Simulation summary

N12 run on ZnAg2SiS2Te2 (space group Fmm2) finished: average volume per atom = 25 Å³ per atom
HSE06 hybrid DFT run on IrNb (space group P2_1/m), (001) surface plane, 4.9 Å thick layer finished: average DOS within approximately ±0.2 eV of the Fermi level = 0.494 states/eV per atom
HSE06 hybrid DFT run on Sr6AuN (space group C2/m), neutral Sr interstitial, 32-atom cell, from the pure elements (remark: doubtful: it includes the strain energy of another functional's geometry) finished: formation enthalpy = 1.6 eV
HSE03 run on Ni3RhCa2Sb4 (space group C222) finished: average DOS within approximately ±0.4 eV of the Fermi level = 0.452 states/eV per atom
PET-OMat-S (machine-learned potential) run on Ni3Co2Si10 (space group Immm) finished: enthalpy of formation = -0.4 eV/atom
HISS run on Fe7Mn (space group I4/mmm), (100) surface plane, 3.9 Å thick layer (remark: doubtful: it includes the strain energy of another functional's geometry) finished: γ_surf = 1.9 J/m^2
DFT (PBEsol) run on HfInAgS3 (space group Cmcm) (remark: doubtful) finished: orientationally averaged electronic relative permittivity εr,∞ = 13.70, static refractive index n(0) averaged over directions = 3.701
PBEsol+DMFT run on V4SrO10 (space group P-1), Na substitutional on vanadium (site 2 of 4), on 1 of 8 sublattice sites finished: largest screened d-shell local moment in the paramagnetic phase = 0.808 μB, largest instantaneous d-shell magnetic moment = 1.596 μB
rSCAN run on Ti4Mg3CaO12 (space group Pm) finished: calculated band gap Eg = 3.1 eV
r2SCAN meta-GGA run on Au6SrSi (space group R-3m), (10-10) surface plane, 5.8 Å thick layer finished: γ_surf = 0.8 J/m^2
r2SCAN meta-GGA run on RuNa2F6 (space group P-31m), Cd substitutional on Na, on 1 of 6 sublattice sites finished: average DOS within approximately ±0.4 eV of the Fermi level = 0.240 states/eV per atom, near-EF spin polarization = -99.97 %, cell spin magnetic moment = 5 μB, maximum spin magnetic moment on a single atom = 1.124 μB
r2SCAN meta-GGA run on Au3Ag2In3 (space group P63/mcm) finished: average volume per atom = 21 Å³ per atom